At the DD-RSH-CAM level, Sb replacing C in 4H-SiC in P6$_{3}$mc (site 2b, first coordination shell 4 × Si, average site–Si distance 1.88 Å) (remark: this charge state isn't settled) shows a minimum Sb–Si interatomic distance in charge state +2 of 2.33 Å, an off-centre displacement of the Sb atom at charge +2 of 0.03 Å, a minimum Sb–Si interatomic distance in charge state 0 of 2.31 Å and an off-centre displacement of the Sb atom at charge 0 of 0.03 Å.